Calculations on a defect pair of an interstitial O atom and an Al vacancy defect in niobium trialuminide (I4/mmm) (vacant Al 2b site, D0_22 (TiAl3-type) lattice) with LAK + defect scattering theory (remark: not checked against measurements; only the initial slope, as a whole at.% may add far less) yield a residual resistivity in the dilute limit (averaged over directions) of 592 μΩ cm per at.%.
With DFT-r2SCAN, we obtain for an Ag-for-Al substitution in YAG (yttrium aluminium garnet) (Ia-3d) (substitutional site 16a, coordination number 6 with O ligands, mean bond length at the site 1.92 Å) a Bader charge of the Ag atom (defect charge +2) of 1.61 e, a Bader charge of the Ag atom (defect charge +1) of 1.46 e, a Bader charge of the Ag atom (defect charge 0) of 1.29 e, a Bader charge of the Ag atom (defect charge -1) of 1.03 e and a Bader charge of the Ag atom (defect charge -2) of 0.61 e.
Calculations on a defect pair of an Al-for-La substitution and a F-for-O substitution in hexagonal lanthanum(III) oxide (charge +1, at a 6-fold site of O, Cs symmetry, local vibrational mode: the highest of 4, mainly a stretch of O-Al) with PBEsol at r2SCAN's lattice (remark: its lab check passed, but had no case like this) yield a harmonic wavenumber (70-site cell, one k-point) of 652 cm-1.
With DFT-r2SCAN, we obtain for an O atom (bonded to 3 In and 1 Ga; 3.46 Å from the defect) at an O vacancy holding two H (charge +2; as one H on metal and a hydroxyl; the missing O was bonded to 2 In and 2 Ga; nearest metals Ga at 1.7 Å, In at 2.3 Å, In at 2.4 Å, Ga at 2.6 Å and In at 3.5 Å) in amorphous In-Ga-Zn oxide (In:Ga:Zn = 3:2:1) (remark: not checked against measurements; a learned potential made the glass; without the cell's charged background, about 0.2 eV higher per unit of positive charge; with the core hole its sign may differ) an initial-state O 1s binding-energy shift (relative to its element's mean in the defect-free film) of -0.31 eV and an initial-state O 1s binding-energy shift (relative to the same atom without the defect) of 0.32 eV.
Calculations on the reaction Ir(cod)(Cp)* → Ir(cyclo[CCHCHCHCH])(cod)* + H* on Ir(211) precovered with 7.7 O per nm² (1.82 nm² cell, cod: 1,5-cyclooctadiene) with harmonic transition-state theory on rev-vdW-DF2 (remark: this method missed its lab check on clean surfaces' barriers; the barrier may be too low, as DFT didn't follow the whole path; may be too fast, as any rise to the separated fragments isn't counted) yield a log10 of the forward rate constant in s⁻¹ (200 °C) of 7.3, a log10 of the forward rate constant in s⁻¹ (300 °C) of 8.2 and a log10 of the forward rate constant in s⁻¹ (400 °C) of 8.9.
Calculations on γ-InSe (R3m) with As on 3.12% of the Se sites (5.3×10²⁰ cm⁻³) (bulk layered crystal, periodic array of neutral dopants, site beside 3 In (in its layer's lower half, along z), at the undoped r2SCAN+rVV10 lattice, site symmetry 3m, no spin-orbit coupling) with TASK on r2SCAN+rVV10 geometries (remark: not checked against measurements; another form is close in energy, and other methods may prefer it) yield a dopant scattering potential for holes (rms matrix element times cell volume, between states 0.52 Å⁻¹ apart and 0.36 eV from the band edge) of 240 eV Å³.
With LAK ΔSCF on r2SCAN geometries, we obtain for a metal with a share of the trapped electrons at interstitial H (charge -1; with two electrons trapped on metals) in amorphous In-Ga-Zn oxide (In:Ga:Zn = 2:1:3) (remark: not checked against measurements; a learned potential made the glass; some sites may ionize in a larger cell; some sites aren't minima in HSE06; most sites include a lasting rearrangement of the glass; most sites are probably less stable than at charge +1) a scatter (1σ) of the core-level In 3d binding-energy shift (over 29 sites where that is In) of 0.32 eV.
With ωB97M-V/SMD//B3LYP-D4, we obtain for the second transition state in the aqueous cleavage of the B-O bond of B(OH)F-OSi(OH)3 (a cluster model of borosilicate glass) by H2PO4⁻ (3 further explicit waters, etchant at 1 mol/L, associative path; at this point: B-O breaks and H transfer) a B-O Wiberg bond order (bond to the leaving group) of 0.22, an intrinsic atomic orbital charge on the central B of 1.00 e and an intrinsic atomic orbital charge on the leaving O of -0.86 e.
Calculations on an ordered monolayer of the phosphonic acid C11H23O3P (R-PO(OH)2 → RPO3H* + ½ H2, R = undec-10-enyl) on bare Au(111) (4.58 molecules per nm², 1 per cell) with BEEF-vdW on rev-vdW-DF2 geometries (remark: this kind of calculation missed its lab check; such changes were mostly too negative; without the herringbone reconstruction) yield a change in work function on coating of -0.59 eV.
With PBEsol on rescaled r2SCAN geometries, we obtain for the Ar–vacancy complex in elemental tantalum (Im-3m) (Ar at a site neighboring 9 Ta) (remark: not checked against measurements) a binding energy of interstitial Ar to the vacancy (positive if they attract, without zero-point energy) of 4.58 eV and a binding energy of interstitial Ar to the vacancy (positive if they attract, with zero-point energy from r2SCAN) of 4.61 eV.
Calculations on polar orthorhombic (Pca21) HfO2 with Al on 12.5% of the cation sites and Mo on 6.25% of the cation sites (stress-free, one quasi-random Hf26Al4Mo2O64 cell) with r2SCAN+rVV10 yield a mean Bader charge of Al of 2.59 e, a mean Bader charge of Hf of 2.73 e, a mean Bader charge of Mo of 2.85 e and a mean Bader charge of O of -1.36 e.
With r2SCAN on HSE06 geometries, we obtain for Ga on Si's site next to interstitial Cu in alpha-quartz SiO2 (P3221) (charge -1, spin 1/2, about C1 symmetry, nucleus: Cu with 2 O at 1.96 to 2.29 Å and 1 Si at 2.34 Å, part of the defect and with the most spin) (remark: transition-metal guests' couplings missed their lab check; this charge is never the stable one) an isotropic ⁶³Cu hyperfine coupling a of 3242 MHz and an axial ⁶³Cu hyperfine coupling b (A∥ = a + 2b) of 40.1 MHz.
Calculations on an O atom (bonded to 1 In and 3 Zn; 2.62 Å from the defect) at an O vacancy holding one H (charge -1; as H on metal; the missing O was bonded to 2 In and 2 Zn; nearest metals Zn at 1.7 Å, Zn at 2.0 Å, In at 2.1 Å, In at 2.1 Å and In at 3.1 Å) in amorphous 1:1:2 indium-gallium-zinc oxide with DFT-r2SCAN (remark: not checked against measurements; a learned potential made the glass; it may ionize in a larger cell; metals trap two of the electrons, and in HSE06 such forms are almost never as stable as charge +1; without the cell's charged background, about 0.2 eV higher per unit of positive charge; with the core hole its sign may differ) yield an initial-state O 1s binding-energy shift (relative to its element's mean in the defect-free film) of -0.10 eV and an initial-state O 1s binding-energy shift (relative to the same atom without the defect) of -0.43 eV.
With ωB97M-V//ωB97X-D3(BJ), we obtain for the entrance-channel complex of the gas-phase MoCl5 + In(CH3)3 → Mo(CH3)Cl4 + In(CH3)2Cl exchange reaction (doublet spin state) (remark: not checked against measurements) an enthalpy at 298 K relative to the separated reactants of -27.5 kJ/mol.
With r2SCAN molecular dynamics, we obtain for the recoil ejection of HfBr2 from the surface of initially bare monoclinic HfO2(-111), then modified (O replaced by 2 Br: 3.1 per nm²) (kick along the outward normal to the group HfBr2 as a whole with ligands that it shared with its neighbours, which has 4 Hf-O and 3 Br-Hf bonds to the surface and whose Hf lies 2.50 Å below the highest atom, 1.31 nm² cell at 0 K) (remark: not checked against measurements; it probably comes clear as an ion, and the cost of making it neutral is counted) an outward kinetic energy left to the HfBr3O once it has escaped (estimated after a recoil of 30.62 eV) of 0.96 eV.
Calculations on the reaction Si-C + HBr → Si-Br + H-C of one molecule with one Si-C bond in amorphous silicon oxycarbide with 9% C and no H (modelled as Si42C10O64) (lowest found in a search over such bonds) with r2SCAN+rVV10 (remark: barely checked against measurements; the glass is a bond-switching model; probably about 0.2 eV too low, to judge by coupled cluster on molecules; the molecule may have easier ways to react) yield a transition-state energy (relative to the free gas and the empty glass) of 1.09 eV.
With DFT-HSE06, we obtain for a Si atom (bonded to 3 O at 1.62 to 1.63 Å and 1 Si at 2.37 Å; 1.2 Å from the defect's centre; 5.2 Å into the amorphous SiO2 from the interface) at an O vacancy (charge 0; 5.7 Å into the amorphous SiO2 from the interface) in a stack of amorphous InGaZnO4 with an amorphous SiO2 overlayer (model #2) (remark: one small model of the interface) an intrinsic-atomic-orbital (IAO) charge of Si (ground state) of 1.40 e.
Calculations on an O atom (bonded to 1 Ga and 2 Zn; 3.36 Å from the defect) at an O vacancy (charge 0; the missing O was bonded to 4 Zn; nearest metals Zn at 1.6 Å, Zn at 1.8 Å, Zn at 1.9 Å, Zn at 2.6 Å and Ga at 3.5 Å) in amorphous 1:3:6 indium-gallium-zinc oxide with HSE06 on r2SCAN geometries (remark: such values missed their lab check; a learned potential made the glass) yield a quadrupole coupling C_Q of ¹⁷O of 5.11 MHz.
Calculations on a Ga atom (neighbours O at 1.81, 1.89 and 1.89 Å; H at 1.62 Å; nearest metal In at 3.04 Å; 1.62 Å from the defect) at an O vacancy holding one H (charge 0; as H on metal; the missing O was bonded to 1 In, 1 Ga and 1 Zn; nearest metals Ga at 2.0 Å, In at 2.1 Å, Zn at 2.5 Å, Zn at 3.3 Å and Zn at 3.7 Å) in amorphous 5:1:6 indium-gallium-zinc oxide with DFT-r2SCAN (remark: a learned potential made the glass; it may ionize in a larger cell; this form is never the stable one in HSE06) yield a net s spin on the atom (in its PAW sphere) of 0.009 electrons, a net p spin on the atom (in its PAW sphere) of 0.017 electrons and a net d spin on the atom (in its PAW sphere) of 0.003 electrons.
Calculations on an O atom (bonded to 2 Ga and 1 Zn; 2.44 Å from the defect) at an O vacancy holding one H (charge -1; as H on metal; the missing O was bonded to 2 Ga and 1 Zn; nearest metals Ga at 1.2 Å, Ga at 1.8 Å, Zn at 2.1 Å, Ga at 3.4 Å and Ga at 3.7 Å) in amorphous Ga-Zn oxide (Ga:Zn = 1:1) with LAK on r2SCAN geometries (remark: such values missed their lab check; a learned potential made the glass; metals trap two of the electrons; the sign means little, as η is near 1) yield a quadrupole coupling C_Q of ¹⁷O of 3.47 MHz.
Calculations on gaseous B(SiH3) (name: (silyl)boron) with binary-encounter-Bethe (BEB) theory on G0W0 levels//ωB97X-D3(BJ) (remark: not checked against measurements; a structure keeps a stray imaginary mode) yield an electron-impact ionization rate coefficient (Maxwellian electrons, kT = 2 eV) of 4.3e-16 m³/s, an electron-impact ionization rate coefficient (Maxwellian electrons, kT = 3 eV) of 2.7e-15 m³/s, an electron-impact ionization rate coefficient (Maxwellian electrons, kT = 5 eV) of 1.4e-14 m³/s and an electron-impact ionization rate coefficient (Maxwellian electrons, kT = 10 eV) of 6.3e-14 m³/s.
Calculations on an Ir-for-Mo substitution in trimolybdenum silicide (Pm-3n) with optB86b-vdW on r2SCAN geometries (remark: not checked against measurements) yield a solution energy (against bulk Ir and bulk Mo) of 0.87 eV.
Calculations on an O atom (bonded to 2 In and 1 Ga; 3.64 Å from the defect) at interstitial H (charge +1; as a hydroxyl; nearest metals In at 2.5 Å, Ga at 2.6 Å, In at 2.6 Å, Ga at 2.8 Å and In at 2.8 Å) in amorphous InGaO_x (In/Ga = 2/1) with DFT-r2SCAN (remark: such values missed their lab check; a learned potential made the glass) yield a quadrupole coupling C_Q of ¹⁷O of 5.23 MHz and a field-gradient asymmetry η of 0.79.
Calculations on an O atom (bonded to 1 In and 2 Ga; 3.76 Å from the defect) at interstitial H (charge -1; as a hydroxyl; nearest metals Zn at 2.4 Å, In at 2.5 Å, In at 2.5 Å, Ga at 2.7 Å and Ga at 2.7 Å) in amorphous 2:3:1 indium-gallium-zinc oxide with HSE06 on r2SCAN geometries (remark: such values missed their lab check; a learned potential made the glass; metals trap two of the electrons, and in HSE06 such forms are almost never as stable as charge +1) yield a quadrupole coupling C_Q of ¹⁷O of 3.96 MHz.